Simulation summary

zinc-blende boron monophosphide (#216) / rev-vdW-DF2 / minimum B-B distance 3.211 Å / minimum B-P distance 1.967 Å / minimum P-P distance 3.211 Å
hydroxyl-covered monoclinic ZrO<sub>2</sub>(-111) with a bridging OH density of 4.5 × 10¹⁴ cm⁻², surface Zr atom (bonded to 6 O, and to O of the adsorbate; 1.7 Å below the adsorbate-free surface's top heavy atom) beside intact adsorbed iPrOH, adsorbed at an areal density of 0.75/nm² / PBEsol ΔSCF on r2SCAN+rVV10 geometries (remark: its lab check passed, but had no case like this; a bond of the surface opens; less sure for a transition metal in a compound) / binding energy offset of the zirconium 3d5/2 photoemission peak from the substrate's own peak 0.05 eV
the reaction CH2NH* → CH2* + NH* on Si-terminated C49-TiSi2(021) (axes a < c < b) / rev-vdW-DF2 (remark: not checked against measurements; the surface itself rearranges) / surface reaction energy ΔE, each adsorbate in its own cell -0.79 eV
BC* on Rh(111) / RPBE//rev-vdW-DF2 (remark: the same calculation in rev-vdW-DF2 missed its lab check) / E<sub>form</sub> (ref. BH<sub>3</sub>(g), CH<sub>4</sub>(g), H<sub>2</sub>(g)) 1.01 eV